First-principles data

Calculations on Ti-site vanadium in tetragonal SrTiO₃ (net spin 1 μB at charge 0 and 2 μB at charge -1) with HSE06 (remark: depends on the cell's size; may include a distortion of the host itself; such values missed their lab check) yield an E(q = 0, Req of q = -1) − E(q = 0, Req of q = 0) of 1.08 eV, a dimensionless Huang–Rhys coupling constant S for the defect relaxing in charge state 0 from its charge -1 geometry of 21, an effective mode energy in charge state 0, one-dimensional 0/-1 configuration coordinate of 44 meV, an E(q = -1, Req of q = 0) − E(q = -1, Req of q = -1) of 1.06 eV, a dimensionless Huang–Rhys coupling constant S for the defect relaxing in charge state -1 from its charge 0 geometry of 23 and an effective mode energy in charge state -1, one-dimensional 0/-1 configuration coordinate of 38 meV.

With r2SCAN+rVV10//rev-vdW-DF2, we obtain for Ru(acac)3 adsorbed on Ru(10-15) precovered with 10.6 B per nm² (1.69 nm² cell, acac: acetylacetonate) (remark: the same calculation in rev-vdW-DF2 missed its lab check on clean surfaces; the surface itself rearranges; the program warned about an electronic state; the search may have missed a lower arrangement of the layer; the clean surface was searched harder than the layer; it binds differently on the clean surface) a shift in adsorption energy vs. the clean surface (positive if weaker) of 2.79 eV.